Ca$_3$AlP$_3$ in Pnma, Co dopant on an Al site | r2SCAN with HSE06 band edges | double acceptor level (-/2-) above E$_v$ 1.49 eV | double acceptor level (-/2-) below E$_c$ 0.07 eV
β-La2WO6 in P212121, interstitial W | HSE06 hybrid DFT | transition level (+/-) above E$_v$ 4.09 eV | transition level (+/-) below E$_c$ 0.65 eV
GaNbO4 in C2/m, W on Nb's site | DD-RSH-CAM | donor level (+/0) above E$_v$ 4.59 eV | donor level (+/0) below E$_c$ 1.91 eV
Ba$_4$TiSb$_4$ in P4$_2$/nmc, C dopant on a Sb site | HSE06 hybrid DFT | transition level (+/-) above E$_v$ 0.42 eV | transition level (+/-) below E$_c$ 0.67 eV
ZnGa$_3$ON$_3$ in P1, vacancy on the Zn sublattice, on the 1a site, fractional coordinates 0.16, 0.82, 0.25 | DD-RSH-CAM | double acceptor level (-/2-) above E$_v$ 2.46 eV | double acceptor level (-/2-) below E$_c$ 0.75 eV
SrMg$_2$S$_3$ in P-3m1, Ho dopant on a Sr site | r2SCAN with HSE06 band edges (remark: further charges may be stable; 4f levels left out) | donor level (+/0) above E$_v$ 3.04 eV | donor level (+/0) below E$_c$ 0.49 eV
Bi2GeTe4 in R-3m, Bi vacancy | HSE06 hybrid DFT (remark: further charges may be stable) | transition level (3+/3-) above E$_v$ 0.21 eV | transition level (3+/3-) below E$_c$ 0.80 eV
C$_6$H$_3$Cl$_2$OTl in P2$_1$/c, vacancy on the Tl sublattice | HSE06 hybrid DFT (remark: further charges may be stable) | acceptor level (0/-) above E$_v$ 0.70 eV | acceptor level (0/-) below E$_c$ 3.08 eV